Calculated properties

B3PW91 run on AgHSe in Cc, no. 9 finished: onset of strong absorption (10 per μm) = 3.178 eV, reflectance at 589 nm = 23.70 %, refractive index at 589 nm = 2.894, extinction coefficient at 589 nm = 0.094, refractive index at 193 nm = 2.126, extinction coefficient at 193 nm = 1.232
DFT-PBEsol run on delafossite AgAlO2 in R-3m, no. 166 finished: onset of strong absorption (10 per μm) = 2.874 eV, reflectance at 589 nm = 21.64 %, refractive index at 589 nm = 2.740, extinction coefficient at 589 nm = 0.000, refractive index at 193 nm = 0.932, extinction coefficient at 193 nm = 0.853
DFT (LDA) run on InSiTe3 in P-31m finished: onset of strong absorption (10 per μm) = 1.222 eV, reflectance at 589 nm = 42.04 %, refractive index at 589 nm = 4.003, extinction coefficient at 589 nm = 1.611, refractive index at 193 nm = 0.992, extinction coefficient at 193 nm = 2.327
DFT (r2SCAN) run on CaAsO3 in R-3, no. 148 finished: onset of strong absorption (10 per μm) = 2.422 eV, reflectance at 589 nm = 22.53 %, refractive index at 589 nm = 2.807, extinction coefficient at 589 nm = 0.003, refractive index at 193 nm = 2.423, extinction coefficient at 193 nm = 0.684
DFT-PBEsol run on Na2MnSnS4 in I-4, no. 82, constrained to the Na2MnSnSe4 lattice finished: onset of strong absorption (10 per μm) = 2.556 eV, reflectance at 589 nm = 19.41 %, refractive index at 589 nm = 2.538, extinction coefficient at 589 nm = 0.281, refractive index at 193 nm = 1.851, extinction coefficient at 193 nm = 1.604
hybrid DFT (HSE06) run on LuInC3N6 in R3, no. 146 finished: onset of strong absorption (10 per μm) = 4.659 eV, reflectance at 589 nm = 10.21 %, refractive index at 589 nm = 1.939, extinction coefficient at 589 nm = 0.000, refractive index at 193 nm = 1.939, extinction coefficient at 193 nm = 1.061
TASK run on ordered AuIn0.5Al0.5S0.5Se1.5 in P1, no. 1 finished: onset of strong absorption (10 per μm) = 3.431 eV, reflectance at 589 nm = 19.16 %, refractive index at 589 nm = 2.557, extinction coefficient at 589 nm = 0.000, refractive index at 193 nm = 2.099, extinction coefficient at 193 nm = 1.656
DFT-PBEsol run on Sr3MoO6 in C2/m, no. 12, pressure: 10 GPa finished: onset of strong absorption (10 per μm) = 2.937 eV, reflectance at 589 nm = 17.45 %, refractive index at 589 nm = 2.435, extinction coefficient at 589 nm = 0.000, refractive index at 193 nm = 2.240, extinction coefficient at 193 nm = 0.171
HSE06+D3(BJ) run on C2H3CuClN in P21/m, no. 11 finished: onset of strong absorption (10 per μm) = 4.782 eV, reflectance at 589 nm = 8.629 %, refractive index at 589 nm = 1.832, extinction coefficient at 589 nm = 0.000, refractive index at 193 nm = 1.588, extinction coefficient at 193 nm = 0.677
DFT (r2SCAN) run on MgB2GeO6 in R-3, no. 148 finished: onset of strong absorption (10 per μm) = 6.523 eV, reflectance at 589 nm = 7.868 %, refractive index at 589 nm = 1.780, extinction coefficient at 589 nm = 0.000, refractive index at 193 nm = 2.120, extinction coefficient at 193 nm = 0.120
r2SCANh run on PbGeO3 in Pmmn, no. 59 finished: onset of strong absorption (10 per μm) = 4.618 eV, reflectance at 589 nm = 14.48 %, refractive index at 589 nm = 2.228, extinction coefficient at 589 nm = 0.000, refractive index at 193 nm = 2.148, extinction coefficient at 193 nm = 1.060 [expt.: PbGeO3 (phase not stated): refractive index = 2.042 (mean index)]
DFT (r2SCAN) run on stannite-type Cu2ZnSiS4, +1.6% biaxial strain parallel to (110), zero out-of-plane strain finished: onset of strong absorption (10 per μm) = 2.910 eV, reflectance at 589 nm = 23.75 %, refractive index at 589 nm = 2.898, extinction coefficient at 589 nm = 0.094, refractive index at 193 nm = 2.501, extinction coefficient at 193 nm = 1.454
TASK run on Na2LiSbSe4 in I-4, no. 82 finished: onset of strong absorption (10 per μm) = 2.912 eV, reflectance at 589 nm = 15.04 %, refractive index at 589 nm = 2.267, extinction coefficient at 589 nm = 0.000, refractive index at 193 nm = 1.437, extinction coefficient at 193 nm = 1.770
DFT (r2SCAN) run on RbLiGeF6 in P312, no. 149, +2% equibiaxial strain in (11-20) finished: onset of strong absorption (10 per μm) = 7.975 eV, reflectance at 589 nm = 2.504 %, refractive index at 589 nm = 1.376, extinction coefficient at 589 nm = 0.000, refractive index at 193 nm = 1.468, extinction coefficient at 193 nm = 0.000
HSEsol run on Cd2MgSe2Te in P3m1, no. 156 finished: onset of strong absorption (10 per μm) = 3.049 eV, reflectance at 589 nm = 20.30 %, refractive index at 589 nm = 2.624, extinction coefficient at 589 nm = 0.189, refractive index at 193 nm = 1.922, extinction coefficient at 193 nm = 1.739
DFT (r2SCAN) run on CaLa2HfO6 in R-3, no. 148 finished: onset of strong absorption (10 per μm) = 5.285 eV, reflectance at 589 nm = 12.68 %, refractive index at 589 nm = 2.106, extinction coefficient at 589 nm = 0.000, refractive index at 193 nm = 2.509, extinction coefficient at 193 nm = 1.014